First-principles data

Q: What does r²SCAN+rVV10 give for monoclinic Hg3Te2Se (space group Cc, monoclinic)?
A: The energy of formation is -0.2 eV/atom.

Q: What does r2SCAN give for tetragonal palladium tin selenide (Pd5SnSe2) (space group I4/mmm, tetragonal)?
A: The bulk modulus is 40 GPa.